* AgCoF5 in C2/m: r2SCAN+U average partial charge on silver by Bader partitioning 1.33 e, average partial charge on cobalt by Bader partitioning 2.02 e, average partial charge on fluorine by Bader partitioning -0.67 e
* C10H10N4PtS4 in No. 2: r2SCAN+rVV10 electron mass 13° off the [1−10] direction 3.8 m₀, effective mass of conduction electrons along a direction inclined 26° to the reciprocal lattice vector a* 6.5 m₀, electron effective mass at 4° from c* 22 m₀
* Sc8CoPd2 in No. 12: DFT-r2SCAN total magnetic moment per atom 0.02 μB/atom
* HfZr2Ni4Bi2Sb2 in No. 121: r2SCAN shifted to the HSE06 gap real part of the refractive index at 589 nm with the electric field perpendicular to c 5.20, c-axis refractive index at 589 nm 5.41
* Sr2EuMoO6 in No. 14: DFT-r2SCAN density of electronic states at εF 0.31 per eV per atom
* PbErCuSe3 in No. 62: DFT-r2SCAN formation energy per atom -1.19 eV atom⁻¹
* NaGaW2O8 in No. 13: DFT-r2SCAN 4s orbital population per Ga atom (occupied states) 0.5, band center ε_4s − E_VBM of occupied Ga states -5.88 eV, 4p orbital population per Ga atom (occupied states) 0.7, band center ε_4p − E_VBM of occupied Ga states -3.88 eV, 5d orbital population per W atom (occupied states) 3.0, band center ε_5d − E_VBM of occupied W states -3.87 eV
* La2Zn3Ga5 in No. 115: DFT-r2SCAN average partial charge on lanthanum by Bader partitioning 1.46 e, average partial charge on zinc by Bader partitioning -0.36 e, average partial charge on gallium by Bader partitioning -0.37 e
* AgAu5 in P4/mmm: DFT-r2SCAN density of electronic states at εF 0.27 per eV per atom
* La5Ga2Sn in I4/mcm: DFT-r2SCAN calculated VBM–CBM gap 0.00 eV
* Cr2Al in I4/mmm: DFT-r2SCAN stiffness matrix element C11 255 GPa, stiffness matrix element C12 68.4 GPa, stiffness matrix element C13 55.3 GPa, stiffness matrix element C33 209 GPa, stiffness matrix element C44 144 GPa, stiffness matrix element C66 145 GPa
* Ac2ZnRhO6 in No. 14: DFT-r2SCAN mean Zn Bader volume 8.1 Å^3, mean Rh Bader volume 10.5 Å^3, mean Ac Bader volume 20.1 Å^3, mean O Bader volume 11.8 Å^3